ωB97M-V run on the gas-phase reaction Al(Me-amd)(CH3)2 → AlH(CH3)2 + CH3NC(CH3)NCH2, Me-amd: N,N'-dimethylacetamidinate (remark: this method missed its lab check on main-group barriers; the saddle lies below the separated products; a bond opens before this saddle, over an unknown barrier) finished: single-step activation enthalpy at 298 K = 201.1 kJ/mol, ΔS‡(298 K, 1 bar), single step = -20 J/(mol K)
r2SCAN+rVV10 run on amorphous Si3N4 with 4.3 NH2 and 4.3 NH per nm², reaction RuO4 → RuO4* (in which the surface's Si-N bond parts) at a full inhibitor layer of butanoic acid (bound by nPrCOOH + NH2* → C4H7O2* + NH3; 4.3 per nm²), 1.16 nm² cell (remark: not checked against measurements; from a constrained structure, not a true saddle; its edge-sharing tetrahedra may be unusually reactive; its electronic state is in doubt; one patch of a glass that a learned potential made; the slab has a lower form) finished: TS energy relative to separated reactants = 4.56 eV, activation barrier relative to the adsorbed state = 5.16 eV, ΔETS = ETS(with inhibitor) − ETS(without inhibitor), best site on each surface = 4.16 eV
r2SCAN+rVV10 run on restructured amorphous InGaZnO₄ bearing OH groups, of which 5.2 per nm² have been replaced with chlorine, reaction OH(surface) + 1/2 Cl2(g) → Cl(surface) + 1/2 O2(g) + 1/2 H2(g), A = 1.16 nm² per surface cell (remark: not checked against measurements; a rebuilt layer, which a real surface needn't reach; one patch of a glass that a learned potential made) finished: mean reaction energy between zero coverage and this coverage = 1.00 eV
r2SCAN+rVV10 run on clean W(110), MoO2Cl2 adsorbed on a full inhibitor layer of acetic acid (bound by AcOH → C2H3O2* + ½ H2; 7.4 per nm²), less one molecule per cell,, slab cell with a surface area of 1.48 nm² (remark: not checked against measurements; the inhibitors move aside, over an unknown barrier) finished: molecular adsorption energy, E(surface + molecule) − E(surface) − E(molecule) = -1.60 eV
LC-ωPBE-D3(BJ)/SMD//B3LYP-D4 with no outer waters run on aqueous conversion of [Hg(C2H7NO)(H2O)3]²⁺ (roughly trigonal bipyramidal, singlet, ligand bound by 1 alcohol OH and 1 amine N, protonated at coordinated alcohol O) to [Hg(C2H7NO)(H2O)4]²⁺ (square pyramidal, singlet, ligand bound by 1 amine N, protonated at alcohol O), balanced by liquid water; ligand, in any protonation state: ethanolamine (remark: not checked against measurements) finished: standard Gibbs energy change at 25 °C = 14.8 kJ/mol
r2SCAN ΔSCF on r2SCAN+rVV10 geometries run on SiO₂ (amorphous, 4.1 surface OH per nm²), C atom (in C3H6O; bonded to O and 2 C, and to O of the surface) of reacted acetone (inserted into a surface Si-O bond), at a coverage of 0.69/nm² (remark: not checked against measurements; one small patch, and a learned potential made the glass; the surface is metastable, as it has a lower form; other products may be lower) finished: core-level C 1s binding-energy shift (relative to C bonded to O and 2 C in gaseous acetone) = 0.68 eV, initial-state part of the C 1s shift (relative to C bonded to O and 2 C in gaseous acetone) = 2.04 eV, final-state (screening) part of the C 1s shift (relative to C bonded to O and 2 C in gaseous acetone) = -1.36 eV
LAK ΔSCF on r2SCAN geometries run on a-In–Ga–Zn–O with cation ratio In:Ga:Zn = 1:1:2, Ga atom (neighbours O at 1.80, 1.82 and 1.86 Å; H at 1.68 Å; nearest metal Zn at 2.88 Å; 1.68 Å from the defect) at an O vacancy holding one H (charge +1; as H on metal; the missing O was bonded to 1 In, 1 Ga and 2 Zn; nearest metals Zn at 1.9 Å, Ga at 1.9 Å, In at 2.2 Å, Zn at 2.4 Å and In at 3.4 Å) (remark: not checked against measurements; a learned potential made the glass; without the cell's charged background, about 0.2 eV higher per unit of positive charge) finished: Ga 2p core-level binding energy shift relative to the Ga average in the defect-free film = 0.03 eV
ωB97M-V//ωB97X-D3(BJ) run on pre-reaction complex of the gas-phase oxidative addition NiCl₂ + H₂O → NiH(OH)Cl₂, S = 1 (remark: not checked against measurements) finished: H_rel (298 K, separated reactants as zero) = -82.5 kJ/mol
transition-state theory on optB88-vdW//r2SCAN+rVV10 run on amorphous HfO2 with 6.7 OH per nm², reaction [C2H3O2]* + Ru(tmm)(CO)3 → [C2H3O2]Ru(tmm)(CO)2* + CO (Ru(tmm)(CO)3 = tricarbonyl(trimethylenemethane)ruthenium) at a full inhibitor layer of acetic acid (bound by AcOH + OH* → C2H3O2* + H2O; 6.7 per nm²), less one molecule per cell,, 1.19 nm² cell, gas at 10 Pa (remark: not checked against measurements; an unconfirmed saddle; one patch of a glass that a learned potential made; with estimated vibrations) finished: log10 of the net rate per site in s⁻¹ at 150 °C, ignoring competing reactions = -13.2, log10 of the net rate per site in s⁻¹ at 250 °C, ignoring competing reactions = -10.8, log10 of the net rate per site in s⁻¹ at 350 °C, ignoring competing reactions = -9.1
RPBE//r2SCAN+rVV10 run on clean Mo(110), imidazole adsorbed, slab cell with a surface area of 1.12 nm² (remark: not checked against measurements) finished: molecular adsorption energy, E(surface + molecule) − E(surface) − E(molecule) = -0.92 eV
r2SCAN+rVV10 run on pseudomorphic Cu on Al(111) finished: misfit strain εm of the film, referenced to its own fcc (111) (tensile positive) = 12.0 %
RPBE run on Si(001) surface covered with Si₄O₅N₂, Si dangling bond (backed by three Si, a model of the Pb1 centre) near the interface, 1.0 Å into the Si from interface 2, total charge 0, reaction: Si-H → bare Si + H on a nearby anion (remark: one path at one site in one model; the end is hardly a minimum; the same calculation in HSE06 missed its lab check) finished: ETS − EFS = 0.01 eV, reaction energy ΔEr (EFS − EIS) = 1.68 eV
RPBE-D3(0) on r2SCAN+rVV10 geometries run on single Cl atom on a pristine freestanding hexagonal SiO₂ bilayer (remark: barely checked against measurements) finished: energy released on binding the free atom at its most stable site = 0.19 eV, energy relative to ½ Cl2 (at its deepest site) = 1.11 eV
ωB97M-V//ωB97X-D3(BJ) run on the gas-phase ion-pair formation e⁻ + SnMeF → SnF⁺ + CH3⁻ + e⁻ (remark: not checked against measurements) finished: reaction threshold energy from thermochemistry at 0 K = 9.60 eV
HSE run on wurtzite Al0.75Sc0.25N with Y on 12.5% of the cation sites, stress-free, one quasi-random Al30Sc12Y6N48 cell (remark: not checked against measurements) finished: lattice parameter a = 3.323 angstrom, lattice parameter c = 5.026 angstrom
optB88-vdW//rev-vdW-DF2 run on Rh(C₂H₅)(PF₃)₂* → Rh(C₂H₄)(PF₃)₂* + H* on Al/Rh-terminated RhAl(110) (remark: the same calculation in rev-vdW-DF2 missed its lab check) finished: reaction barrier measured from the adsorbed reactant = 0.86 eV